{"formula": "B7N6Sb", "sg": "R3m", "xc": "HSE", "energy of formation [eV per atom]": -0.64}
{"formula": "Zn3Se2Te", "sg": "C222", "xc": "Stillinger-Weber (force field)", "lowest optical phonon at the zone centre (negative if imaginary) [cm⁻¹]": 87.12}
{"formula": "CaMg2Bi2", "sg": "P-3m1", "case": "biaxially strained by +1.5% in the (0001) plane", "xc": "GGA-PBEsol", "theoretical smallest direct gap [eV]": 0.306}
{"formula": "Ti4Te3Se", "sg": "C2", "xc": "HSE", "energy of formation [eV per atom]": -0.83}
{"formula": "BaMnWO6", "sg": "P312", "case": "uniaxially strained by -1% along [11-20]", "xc": "r²SCAN", "remark": "without LO-TO splitting", "top optical phonon [cm⁻¹]": 803}
{"formula": "HgZnSSe", "sg": "P63mc", "xc": "GGA-PBEsol", "remark": "doubtful: the gap is so narrow that the bands may be inverted", "hole mass (harmonic mean over directions) [m_e]": 0.074}
{"formula": "CuNiGaAl", "sg": "P4mm", "case": "on the lattice of PdNiGaAl", "xc": "HSE", "density of states within about 0.2 eV of the Fermi level [states/eV per atom]": 0.186, "mean Fermi velocity [10⁵ m/s]": 11.31}
{"formula": "InSCl", "sg": "P3m1", "xc": "LAK", "theoretical smallest direct gap [eV]": 2.776}
{"formula": "ScGaAl2N4", "sg": "Cmmm", "case": "uniaxially strained by -0.75% along [100]", "xc": "GGA-PBEsol", "lowest optical phonon at the zone centre (negative if imaginary) [cm⁻¹]": 184.2}
{"formula": "KTl2TaO4", "sg": "Cm", "xc": "r²SCAN", "static permittivity": 12.6}
{"formula": "HfRhNiCu", "sg": "Pmmm", "case": "+1.6% biaxial strain in the (001) plane", "xc": "WC", "density of states within about 0.2 eV of the Fermi level [states/eV per atom]": 0.270, "mean Fermi velocity [10⁵ m/s]": 3.114, "mean in-plane stress, positive in tension [GPa]": 4.549}
{"formula": "MgRhZn", "sg": "P-62m", "xc": "GGA-PBEsol", "volume [Å³ per atom]": 15.7}
{"formula": "LiHfNO", "sg": "P-6m2", "xc": "RPA@r2SCAN", "energy of formation [eV per atom]": -2.24}
{"formula": "Ga4P3N", "sg": "P6_3mc", "xc": "r²SCAN", "volume [Å³ per atom]": 17.7}
{"formula": "B2AsP", "sg": "P-4m2", "xc": "r²SCAN", "mean lattice thermal conductivity at 300 K [W/(m K)]": 400.1, "lattice thermal conductivity across the c axis at 300 K [W/(m K)]": 431.0, "lattice thermal conductivity along the c axis at 300 K [W/(m K)]": 338.2, "mean lattice thermal conductivity at 300 K with a single isotope of each element [W/(m K)]": 427.0}
{"formula": "ZrTi2Pd3Zn6", "sg": "Imm2", "xc": "SevenNet-0 (machine-learned potential)", "volume [Å³ per atom]": 15.5}
{"formula": "Ca2HfZrP4", "sg": "P2/m", "xc": "HISS", "volume [Å³ per atom]": 21.1}
{"formula": "YInSi2O7", "sg": "C2", "xc": "GGA-PBEsol", "transverse speed of sound in a polycrystal [km/s]": 3.604, "elastic Debye temperature [K]": 518.8}
{"formula": "YAu2Sn", "sg": "I4/mmm", "xc": "AM05", "density of states within about 0.2 eV of the Fermi level [states/eV per atom]": 0.317, "mean Fermi velocity [10⁵ m/s]": 10.43}
{"formula": "GaInAsSb", "sg": "P3m1", "case": "biaxially strained by -0.75% in the (11-20) plane", "xc": "r²SCAN", "energy relative to the unstrained cell [meV/atom]": 0.997, "mean in-plane stress, positive in tension [GPa]": -0.806}
{"formula": "Ca2AlSi3", "sg": "Imm2", "xc": "PBEsol+SOC", "theoretical band gap [eV]": 0.00}
{"formula": "MoRhCu", "sg": "Imm2", "xc": "PET-OMat-S (machine-learned potential)", "lowest optical phonon at the zone centre (negative if imaginary) [cm⁻¹]": 140.9}
{"formula": "Pb6CdSe7", "sg": "I4/mmm", "case": "biaxially strained by +1% in the (110) plane", "xc": "GGA-PBEsol", "energy relative to the unstrained cell [meV/atom]": 2.348, "mean in-plane stress, positive in tension [GPa]": 1.324}
{"formula": "BaSiF6", "sg": "Fm-3m", "xc": "r2SCAN+D4", "theoretical band gap [eV]": 7.79}